* anti-Ruddlesden-Popper Sr<sub>4</sub>Sb<sub>2</sub>O, +4.5% shear strain between [100] and [001]: HSE06@PBE calculated E<sub>g</sub> 1.5 eV
* rhombohedral Sc<sub>3</sub>BiO<sub>6</sub> (#146): GW (G0W0@PBE) calculated E<sub>g</sub> 4.1 eV
* trigonal HfSiC<sub>2</sub> (#156): DFT (PBEsol) calculated E<sub>g</sub> 0.8 eV
* rhombohedral GaCdInO<sub>4</sub> (#160): DFT (PBEsol) calculated E<sub>g</sub> 0.7 eV
* tetragonal Sr<sub>2</sub>HfSnO<sub>6</sub> (#83): HSE06@PBE calculated E<sub>g</sub> 5.4 eV
* cubic KBH<sub>4</sub> (#216), +1% uniaxial strain along [110]: HSE06@PBE calculated E<sub>g</sub> 7.4 eV
* In3Al2GaN6 (P31m): HSE06@PBE calculated E<sub>g</sub> 1.9 eV
* chalcopyrite AgGaSe<sub>2</sub> (#122), +4.5% biaxial strain in the (001) plane: HSE06@PBE calculated E<sub>g</sub> 1.2 eV [experiment: unstrained AgGaSe2 (chalcopyrite, I-42d): band gap = 1.8 eV (298 K)]
* orthorhombic SiSe2 (Ibam), +3% biaxial strain in the (100) plane, other dimensions held: r2SCAN+D3(BJ) calculated E<sub>g</sub> 2.2 eV [experiment: unstrained SiSe2 (phase not stated): band gap = 2.4 eV]
* orthorhombic CaCdAsCl (#25), at 1 GPa: HSE06@PBE calculated E<sub>g</sub> 0.3 eV
* orthorhombic BaPbZr<sub>2</sub>O<sub>6</sub> (#38), +2.4% biaxial strain in the (001) plane: HSE06@PBE calculated E<sub>g</sub> 4.7 eV
* rhombohedral BaAl<sub>2</sub>HfO<sub>6</sub> (#155): HSE06@PBE calculated E<sub>g</sub> 4.9 eV